First-principles data

crystal & space group & functional & remark & energy of mixing from KH and CsH in the Fm-3m structure [meV/atom] \\
\hline
CsKH2 & P4/mmm & PBEsol & doubtful: the cell and its end members may not have kept one structure & 37.71 \\